When ordered Sn0.25Ge0.75 (space group Pmm2) is calculated with PBEsol, the volume is 26 Å³ per atom. We ran HSE06 on a Mg2NiAg(110) slab (space group Fm-3m) (11.1 Å film) and found that its calculated band gap E_g is 0.0 eV. We ran PBE0-1/3 on V_Te^{0} in ordered RbNa0.5Li0.5Te (space group P-4m2) (24-atom cell) (remark: doubtful) and found that its calculated maximum bandgap in the neighbourhood of the Fermi energy is 2.006 eV. When ordered Mg0.2Cd0.4Zn0.4Se (space group R3m) is calculated with LDA, the calculated minimum direct band gap is 0.615 eV. We ran r2SCAN+SOC on a Hf5Zn(010) slab (space group Cmmm) (12.9 Å film) (remark: doubtful: it includes the strain energy of another functional's geometry) and found that its E_surf is 2.1 J/m2. We ran r2SCAN on a Rh2Co3Ni(11-20) slab (space group P3m1) (3.9 Å film) and found that its net magnetic moment μ is 1.5 μB/atom. When V_Pd^{0} (site 2 of 4) in Y3Pd8Cu (space group Cm) (36-atom cell) is calculated with PBEsol, the DOS near E_F (about ±0.4 eV) is 0.512 states/eV per atom. When ordered Mg0.75Zn0.25O (space group Cm) is calculated with HSE06, the shortest interatomic distance is 1.964 Å. We ran HSE06 on K2SrZn2S4 (space group C2/m) and found that its ⟨d_NN⟩ for S is 2.355 Å. We ran HSE06 on V_Ga^{0} (site 1 of 4) in MgIn2Ga9 (space group P4/mmm) (24-atom cell, from the pure elements) (remark: doubtful: it includes the strain energy of another functional's geometry) and found that its energy of formation is 0.1 eV. We ran PBEsol on a B2 neptunium monotelluride(110) slab (10.4 Å film) and found that its workfunction is 3.3 eV. We ran PET-OMAD-S (machine-learned potential) on HfTiZnN (space group Cmcm) and found that its K_0 is 148 GPa.